Crystal & Symmetry & Functional & Remark & Result \\
\hline
ordered Na$_{0.5}$Li$_{0.5}$N$_3$ & C2/m, No. 12 & r2SCAN & - & r2SCAN electronic dielectric constant 2.57 \\
Hf13Pd13Be4Sn12 & R3 & r2SCAN & - & formation energy per atom -0.6 eV per atom \\
Zr5CuSb3 & P63/mcm & r2SCAN & - & mean atomic volume 21 A^3/atom \\
LiGdIrH6 & F-43m & r2SCAN & the magnetic order is undecided & max. atomic moment 6.88 μ_B; magnetic polarization J 0.00 T; magnitude of the spin polarisation P at the Fermi energy 0.0 %; energy gain of the FM state over the most stable alternative spin configuration -4 meV per magnetic atom \\
mercury(I) sulfate & P2/c, No. 13 & r2SCAN+D4 & - & electron DOS mass 0.45 m₀; closest approach in energy of the next band to the lowest conduction band in the vicinity of the CBM 1.21 eV; effective electron mass m$_n$* in the direction of lowest mass 0.23 m₀; heaviest principal electron mass 0.68 m₀; energy separation to the next conduction band at the CBM 1.39 eV; DOS effective mass m$_d$* for holes 0.63 m₀ \\
PdSr & Pm-3m, No. 221 & PBE & - & density 6.17 g/cm3; E$_{compound}$ − E$_{competing}$ phases 65 meV per atom; cohesive energy per atom 3.20 eV per atom; density of states at the Fermi level 0.36 per eV per atom \\
YLiS$_2$ & R-3m, No. 166 & r2SCAN & - & optical permittivity ε$_{opt}$ 5.30; lowest optical phonon frequency at Γ 141 1/cm; top of the phonon spectrum at Γ with the LO–TO correction applied 361 1/cm \\
PbSnB$_2$O$_6$ & R-3, No. 148 & r2SCAN & - & mean atomic volume 12 A^3/atom \\
Pt3Ga2Al3Si & I-4m2 & r2SCAN & - & density 9.10 g/cm3; E$_{compound}$ − E$_{competing}$ phases 12 meV per atom; cohesive energy per atom 5.04 eV per atom; density of states at the Fermi level 0.36 per eV per atom \\
NiSb$_3$ & Im-3, No. 204 & linear response in r2SCAN & - & λ$_{ep}$ (r2SCAN) 0.43 \\
NaSbP$_2$Se$_6$ & P2$_1$/c, No. 14 & at 0 K, the Pockels tensor & - & largest clamped electro-optic coefficient 0.00 pm/V; maximum ratio of clamped n³r to the dielectric constant in the field direction 0.00 pm/V; constant-strain EO figure of merit n³r in the most favorable direction 0.0 pm/V \\
tungsten oxydichloride & C2/m, No. 12 & r2SCAN+rVV10 & - & barrier height for layer gliding 5.24 meV/Å^2; energy barrier for interlayer sliding at the more resistant gap if two exist 5.24 meV/Å^2 \\
NbIn$_2$O$_5$ & Pnma, No. 62 & r2SCAN & - & density 6.52 g/cm3; E$_{compound}$ − E$_{competing}$ phases 142 meV per atom; cohesive energy per atom 5.31 eV per atom; density of states at the Fermi level 0.19 per eV per atom \\
InTeBr & P2$_1$/c, No. 14 & r2SCAN+rVV10 & - & density 5.14 g/cm3; cohesive energy per atom 2.90 eV per atom \\
sodium bismuth tungstate & I-4, No. 82 & r2SCAN & - & hydrostatic piezoelectric charge coefficient 0.0 pC/N; max. piezoelectric shear coefficient d$_{shear}$ 17.1 pC/N; max. thickness-shear k² 2.7 % \\
ordered In$_{0.5}$Ga$_{0.5}$N & P3m1, No. 156 & HSE06 & - & mean atomic volume 13 A^3/atom \\